First-principles data

Crystal & Symmetry & Theory & Remark & Relative energy vs. the Ia-3 polymorph [meV per atom] \\
\hline
monoclinic Y2O3 & C2/m & r2SCAN & doubtful: it includes the strain energy of another functional's geometry & 33.93 \\